DFT (PBE) predicts that a two-dimensional crystal of BaO4Sn3 (on the lattice of PbSn3O4) (remark: doubtful) has an ionization energy of 3.01 eV.

LDA+SOC predicts that a two-dimensional crystal of ordered W0.5Mo0.5Te2 (+1.2% biaxial strain in its plane) has an ionization energy of 4.92 eV.

optB88-vdW predicts that a sheet of WMoO4 has an ionization energy of 6.87 eV.

DFT-LDA gives a sheet of InCl (on the lattice of InBr) an ionization energy of 5.38 eV.

HSEsol gives a two-dimensional crystal of ordered Sn0.5Ge0.5Se2 (-2.4% biaxial strain in its plane) (remark: doubtful: the step to a band edge, which was taken from another method's bands, may not hold here) an ionization energy of 6.01 eV.

PBE+D3 predicts that a two-dimensional crystal of Bi4Sb2Te9 (+0.5% biaxial strain in its plane) (remark: doubtful) has an ionization energy of 5.18 eV.

hybrid DFT (HSE06) gives a two-dimensional crystal of BCGaO (on the lattice of AlBCO) (remark: doubtful) an ionization energy of 6.92 eV.

DFT (r2SCAN) predicts that a two-dimensional crystal of GaInSe3 has an ionization energy of 6.26 eV.